First-principles data

[r2SCAN meta-GGA] TiVSi2 [Immm]: formation energy = -0.42 eV/atom
[LDA (VWN)] Hf2Zr2CN3 [C2/m], 2 + 2 superlattice: density of states within about 0.4 eV of the Fermi level = 0.281 states/eV per atom